Computed values

* amorphous indium gallium zinc oxide with an atomic ratio of In:Ga:Zn = 2:1:3, O atom (neighbours In at 2.05 Å (which has 6 O), In at 2.07 Å (6 O), In at 2.29 Å (5 O), In at 2.50 Å (4 O); 3.19 Å from the defect) at an O vacancy holding one H (charge -1; as H on metal; the missing O was bonded to 2 In and 2 Zn; nearest metals In at 1.4 Å, In at 2.3 Å, Zn at 2.4 Å, Zn at 3.1 Å and Zn at 3.1 Å): HSE06 on r2SCAN geometries (remark: such values missed their lab check; a learned potential made the glass; it may ionize in a larger cell; metals trap two of the electrons, and in HSE06 such forms are almost never as stable as charge +1) nuclear quadrupole coupling constant C_Q of ¹⁷O 4.07 MHz, quadrupolar asymmetry parameter η_Q 0.38
* amorphous Ga-Zn oxide (Ga:Zn = 1:1), O atom (bonded to 1 Ga and 2 Zn at 1.82 to 1.91 Å) (the higher in coupling of 2 such), defect-free, quenched sample 7: r2SCAN with semicore states (remark: such values missed their lab check; a learned potential made the glass) nuclear quadrupole coupling constant C_Q of ¹⁷O 3.81 MHz
* amorphous indium gallium zinc oxide with an atomic ratio of In:Ga:Zn = 3:2:1, O atom (bonded to 1 In and 2 Ga at 1.86 to 2.27 Å), pristine, quenched model 8: r2SCAN with semicore states (remark: such values missed their lab check; a learned potential made the glass) nuclear quadrupole coupling constant C_Q of ¹⁷O 5.37 MHz